First-principles data

CCSD(T)//ωB97X-D3(BJ) run on the gas-phase ion-pair formation e⁻ + CuCp(N2) → CuCp⁻ + N2⁺ + e⁻ (remark: not checked against measurements; some of this molecule's thresholds have a large triples correction; a structure keeps a stray imaginary mode) finished: thermochemical threshold at 0 K = 16.01 eV
PBE0-D3(BJ)//ωB97X-D3(BJ) run on gas-phase dissociative ionization e⁻ + NbF5(py) → NbF4(py) + F⁺ + 2 e⁻, py: pyridine (remark: not checked against measurements) finished: thermochemical threshold at 0 K = 22.68 eV
r2SCAN-D4//ωB97X-D3(BJ) run on gas-phase ion-pair formation e⁻ + AlCl2(SMe) → AlCl2⁻ + SMe⁺ (rearranged) + e⁻ (remark: not checked against measurements) finished: thermochemical threshold at 0 K = 9.51 eV
CCSD(T)//ωB97X-D3(BJ) run on electron attachment to an isolated Ti(GeH3)Cl3 molecule with dissociation into neutral TiCl3 and the GeH3⁻ anion (remark: not checked against measurements; some of this molecule's thresholds have a large triples correction) finished: thermochemical threshold at 0 K = 0.18 eV
CCSD(T)//ωB97X-D3(BJ) run on gas-phase dissociative ionization e⁻ + SnEt2Cl → SnEtCl + C2H5⁺ + 2 e⁻ (remark: not checked against measurements) finished: thermochemical threshold at 0 K = 9.34 eV
PBE0-D3(BJ)//ωB97X-D3(BJ) run on gas-phase dissociative ionization e⁻ + TiH(vinyl)3 → Ti(vinyl)3 + H⁺ + 2 e⁻ (remark: not checked against measurements) finished: thermochemical threshold at 0 K = 16.02 eV
PBE0-D3(BJ)//ωB97X-D3(BJ) run on gas-phase ion-pair formation e⁻ + Al(NMe2)3 → Al(NMe2)2⁻ + NMe2⁺ (rearranged) + e⁻ (remark: not checked against measurements) finished: thermochemical threshold at 0 K = 8.54 eV
CCSD(T)//ωB97X-D3(BJ) run on gas-phase dissociative electron attachment e⁻ + MoCl3(NMe2) → MoCl3 + NMe2⁻ (remark: not checked against measurements) finished: thermochemical threshold at 0 K = 2.47 eV
CCSD(T)//ωB97X-D3(BJ) run on gas-phase dissociative ionization e⁻ + Bi(NMe2)3 → Bi(NMe2)2 + NMe2⁺ (rearranged) + 2 e⁻ (remark: not checked against measurements) finished: thermochemical threshold at 0 K = 7.73 eV
CCSD(T)//ωB97X-D3(BJ) run on fragmentation of an isolated TaF5(PH3) molecule into TaF5⁻ and PH3 upon electron attachment (remark: not checked against measurements) finished: thermochemical threshold at 0 K = -0.57 eV
ωB97M-V//ωB97X-D3(BJ) run on the gas-phase dissociative ionization e⁻ + TeMe(OtBu) → Te(OtBu) + CH3⁺ + 2 e⁻ (remark: not checked against measurements) finished: thermochemical threshold at 0 K = 11.96 eV
r2SCAN-D4//ωB97X-D3(BJ) run on gas-phase dissociative ionization e⁻ + Pt(C2Me2)(CO)2 → Pt(C2Me2)(CO)⁺ + CO + 2 e⁻, C2Me2: 2-butyne (remark: not checked against measurements) finished: thermochemical threshold at 0 K = 9.78 eV
CCSD(T)//ωB97X-D3(BJ) run on e + AlH(NiPr2) → NiPr2 + AlH+ + 2e (dissociative ionization, gas phase) (remark: not checked against measurements) finished: thermochemical threshold at 0 K = 10.71 eV
PBE0-D3(BJ)//ωB97X-D3(BJ) run on gas-phase dissociative ionization e⁻ + YH(NEtMe)2 → Y(NEtMe)2⁺ (rearranged) + H + 2 e⁻ (remark: not checked against measurements) finished: thermochemical threshold at 0 K = 7.76 eV
PBE0-D3(BJ)//ωB97X-D3(BJ) run on gas-phase dissociative electron attachment e⁻ + YH(OiPr)2 → Y(OiPr)2⁻ + H (remark: not checked against measurements) finished: thermochemical threshold at 0 K = 2.03 eV
CCSD(T)//ωB97X-D3(BJ) run on gas-phase dissociative electron attachment e⁻ + AlCl2(dmae) → AlCl2 + dmae⁻, dmae: 2-dimethylaminoethoxo (remark: not checked against measurements) finished: thermochemical threshold at 0 K = 4.47 eV
B2GP-PLYP-D3(BJ)//ωB97X-D3(BJ) run on electron-induced heterolytic dissociation Cr(C6H6)(CO)2 → Cr(C6H6)(CO)⁻ + CO⁺ in the gas phase (remark: not checked against measurements; a ground state's spin is unsure; spin-contaminated) finished: thermochemical threshold at 0 K = 15.54 eV
r2SCAN-D4//ωB97X-D3(BJ) run on the gas-phase dissociative electron attachment e⁻ + Sb(tBu)Cl2 → SbCl2 + tBu⁻ (remark: not checked against measurements) finished: thermochemical threshold at 0 K = 2.19 eV
PBE0-D3(BJ)//ωB97X-D3(BJ) run on e + Cr(C6H6)(CO)2 → C6H6 + Cr(CO)2+ + 2e (dissociative ionization, gas phase) (remark: not checked against measurements; a ground state's spin is unsure) finished: thermochemical threshold at 0 K = 7.69 eV
r2SCAN-D4//ωB97X-D3(BJ) run on the gas-phase ion-pair formation e⁻ + Pt(CO)3(CNMe) → Pt(CO)2(CNMe)⁻ + CO⁺ + e⁻, CNMe: methyl isocyanide (remark: not checked against measurements) finished: thermochemical threshold at 0 K = 13.53 eV
PBE0-D3(BJ)//ωB97X-D3(BJ) run on the gas-phase dissociative electron attachment e⁻ + PMe2(SiMe3) → PMe2⁻ + SiMe3 (remark: not checked against measurements) finished: thermochemical threshold at 0 K = 2.49 eV
ωB97M-V//ωB97X-D3(BJ) run on the gas-phase dissociative electron attachment e⁻ + Si(OMe)3(Me-amd) → Si(OMe)2(Me-amd) + OCH3⁻, Me-amd: N,N'-dimethylacetamidinato (remark: not checked against measurements) finished: thermochemical threshold at 0 K = 3.25 eV
PBE0-D3(BJ)//ωB97X-D3(BJ) run on gas-phase dissociative electron attachment e⁻ + SbMe2(tBu) → SbMe(tBu) + CH3⁻ (remark: not checked against measurements) finished: thermochemical threshold at 0 K = 2.55 eV
r2SCAN-D4//ωB97X-D3(BJ) run on the gas-phase dissociative electron attachment e⁻ + MnCp(CO)2(N2) → Mn(CO)2(N2) + Cp⁻ (remark: not checked against measurements; the double hybrid and the other functionals disagree) finished: thermochemical threshold at 0 K = 2.72 eV